| crystal | space group | method | remark | energy of mixing from LaMn2Ge2 and LaCo2Ge2 in the I4/mmm structure [meV/atom] |
|---|---|---|---|---|
| La2MnCo3Ge4 | C222, #21 | r2SCAN meta-GGA | doubtful: the cell and its end members may not have kept one structure | 11.36 |